1. Au2Sn3 (Pnma): r²SCAN+rVV10 magnetization M 0.0 μB per atom
2. Ag2HfTeO6 (R3), Lu atom occupying a Hf lattice site: r²SCAN, against HSE06's band edges acceptor ionization energy 1.05 eV, depth of the defect's deepest level from the nearer band edge 1.05 eV
3. ScNiSn (Pnma), (1 0 0)-oriented surface, no spin: r2SCAN electron work function 2.9 eV
4. ErAl2Si2 (P-3m1): r2SCAN formation energy from the elements -0.4 eV atom⁻¹
5. Ba2CuO2Br (R-3m): r2SCAN D_calc 4.77 g/cc, energy relative to competing phases -33 meV/atom, cohesive energy of the solid 4.76 eV atom⁻¹
6. Fe5Sn (P-3m1), (0001)-oriented surface: r2SCAN E_surf 1.6 J m-2
7. MgAl2SiN4 (Pmn21), (0 1 0)-oriented surface: DD-RSH-CAM, as a correction to r²SCAN+rVV10 ionization energy (IE) calculated with the DD-RSH-CAM hybrid functional 7.03 eV, DD-RSH-CAM electron affinity 0.43 eV
8. AgCd3InS5 (P1): HSE06 theoretical direct gap Eg^dir 1.84 eV, theoretical Eg^SOC 1.83 eV
9. Mg2Mn2Ta2O9 (P-3c1): r2SCAN formation energy from the elements -2.8 eV atom⁻¹
10. GeI2Cl (C2/m), As on Ge's site: the study of a defect in HSE06 (on r²SCAN+rVV10's structures) acceptor transition level of the defect above the valence band maximum (HSE06) 1.95 eV, depth of the deepest CTL from the closest band edge (HSE06 hybrid functional) 1.38 eV, dopant donor ionisation energy from the conduction-band edge calculated with HSE06 1.65 eV
11. Zr2SiAsTe2 (P-4m2): r2SCAN bulk elastic modulus 37 GPa
12. TeS2 (R-3m): r²SCAN+D3 theoretical isolated monolayer bandgap 0.75 eV
13. BiNb3O9 (P21/m), start: r²SCAN: GW (G₀W₀@r²SCAN) theoretical band gap 3.6 eV
14. Ni16MnSn15O48 (R3): r²SCAN+U formation energy from the elements -1.6 eV atom⁻¹
15. Ag2MgSiTe4 (I-42m), Sb on Te's site: r²SCAN+rVV10, against HSE06's band edges depth of the defect's deepest level from the nearer band edge 0.69 eV, acceptor ionization energy 0.74 eV, classical carrier capture barrier ΔEb 0.70 eV, acceptor-related emission peak energy 0.61 eV
16. Rb2TeSe4 (C2/m): HSE06 theoretical direct gap Eg^dir 1.83 eV, theoretical Eg^SOC 1.67 eV